{"formula": "Al2Ti3Si2O13", "sg": "P312", "case": "temperature: 300", "xc": "DFT (r2SCAN)", "c-axis lattice thermal conductivity at room temperature from the Boltzmann transport equation with r2SCAN [W/m·K]": 6.55}
{"formula": "Cs2MgTiTe4 (cesium magnesium titanium telluride)", "sg": "C2/c", "xc": "r2SCAN+rVV10", "bulk modulus B_0 [GPa]": 18}
{"formula": "Ge5As4P25", "sg": "P-1", "case": "gap: HSE06, wavelength: 589, thickness: 500", "xc": "r2SCAN+rVV10 with independent particles and HSE06's gap", "spread of the absorption onset energy E_onset between polarisations [eV]": 1.22, "absorption coefficient at 589 nm [per μm]": 8.62, "photovoltaic efficiency limit for an absorber thickness of 500 nm [%]": 24.6, "high-frequency dielectric constant ε_∞ in the independent-particle approximation": 11.12}
{"formula": "ZnGa3", "sg": "Cm", "case": "spin-orbit: if heavy", "xc": "r2SCAN with the coupling to phonons", "Sommerfeld coefficient γ (r2SCAN, SOC-corrected where applicable) [mJ/(mol K²)]": 4.00}
{"formula": "La3BiS6 (lanthanum bismuth sulfide)", "sg": "R-3", "xc": "a model fitted to full electron-phonon transport (PBEsol, on bands fitted to HSE06's, with spin-orbit coupling)", "highest direction-averaged hole power factor (PF), modeled by a fit to full matrix elements [μW/(cm K²)]": 3.5}
{"formula": "ordered Ge0.75Si0.25O2", "sg": "Immm", "case": "(010) slab", "xc": "DFT (r2SCAN)", "surface energy [J/m2]": 1.2}
{"formula": "YMo2SbO9", "sg": "C2/c", "xc": "DFT (r2SCAN)", "formation energy [eV atom⁻¹]": -2.4}
{"formula": "ordered Cd0.2Zn0.8O", "sg": "P-4m2", "case": "temperature: 300", "xc": "Boltzmann equation in r2SCAN", "average frequency-normalised phonon broadening at room temperature at the r2SCAN level [%]": 1.1, "wave-like tunneling fraction of the lattice thermal conductivity at room temperature from the Boltzmann transport equation with r2SCAN [%]": 16.55}
{"formula": "Tl2LuSc5Te10", "sg": "C2/m", "xc": "Boltzmann equation in r2SCAN", "wave-like tunneling fraction of the lattice thermal conductivity at room temperature from the Boltzmann transport equation with r2SCAN [%]": 36.84, "anisotropy factor κ_lat(max)/κ_lat(min) at room temperature from the BTE with the r2SCAN meta-GGA": 2.58, "minimum principal component of κ_ph(300 K) from the BTE at the r²SCAN level [W/m·K]": 0.25, "average phonon linewidth-to-frequency ratio at room temperature from the Boltzmann transport equation with r2SCAN [%]": 4.91, "r²SCAN-calculated mean κ_ph at room temperature [W/m·K]": 0.41}
{"formula": "ZrMo6O20 (zirconium molybdenum oxide)", "sg": "C2/m", "xc": "rev-vdW-DF2", "net magnetic moment μ [Bohr magnetons per atom]": 0.0}
{"formula": "intermetallic Ti2WOs", "sg": "Fm-3m", "xc": "DFT (r2SCAN)", "atomic volume [Å³/atom]": 15}
{"formula": "Co3Ge2Si", "sg": "P-6", "xc": "DFT (r2SCAN)", "modulus of rigidity [GPa]": 109, "Young's modulus E [GPa]": 273}